We ran PBEsol on TbW$_{2}$Si$_{2}$C (P4/mmm, no. 123) and found that its formation energy is -0.4 eV/atom. We ran r2SCAN on Ca$_{3}$PdSi (C2/m, no. 12) and found that its magnetic moment is 0.0 μB/atom. We ran r²SCAN+rVV10 on the (100) surface of actinium nitride (AcN) (Fm$\bar{3}$m, no. 225) and found that its ionization potential is 2.7 eV. We ran our DFT code (PBEsol) on AlN: AlN with 1 B, 1 Sc and 1 H added, and 2 Al removed, in charge state −1, structure a3e6dd and found that its energy from the start is -1.40 eV. When Na2SnSe3 (Cc) is calculated with r²SCAN+rVV10, the magnetic moment is 0.0 μB/atom. We ran HSE06 on vacancy-ordered double perovskite rubidium hexachlorotellurate (Fm$\bar{3}$m, no. 225) and found that its theoretical least direct gap is 3.45 eV. We ran VASP (mBJ) on 1.06 µm of InP, doped to 1.5e16 cm⁻³ and found that its breakdown voltage is 51.3 V, its log10 of the tunnelling current at breakdown is -15.5 A/cm², its electrons' ionisation threshold is 3.29 eV, its electrons' drift velocity at breakdown is 0.545 10⁷ cm/s and its field at which holes ionise 10⁴ times per cm is 0.437 MV/cm. When FeNiSi (Pnma, no. 62) is calculated with r2SCAN, the formation energy is -0.4 eV/atom. When MoTe$_{2}$:Nb (N_Nb = 10^19.5 cm⁻³, T$_{growth}$ = 650 °C, anion share = 0.3) is calculated with VASP (PBEsol with hybrid band edges) (remark: an upper limit), the log10 of the compensating charge per cm³ is 12. We ran our DFT code (PBEsol) on the Cu(111) slab with an additional 2 C and 3 O (model 795037) and found that its energy from the start is -1.10 eV. When Hf2V2AsP (Cmmm) is calculated with r2SCAN, the magnetic moment is 0.0 μB/atom. When ZrPtAu (I4mm, no. 107) is calculated with r2SCAN, the theoretical band gap is 0.0 eV.